We ran r²SCAN on hexagonal Ba7BrClF12 (space group #174) and found that its electron mass m* in the basal (ab) plane is 0.80 m_0 and its me* along c is 0.48 m_0.
When monoclinic SmPtF7 (space group #14) is calculated with r²SCAN, the B/G ratio is 1.74, the longitudinal wave speed cL is 3.90 km/s, the transverse sound velocity is 2.23 km/s, the average speed of sound is 2.48 km/s, the Debye temperature TD is 301 K and the lower limit of lattice thermal conductivity is 0.78 W/m·K.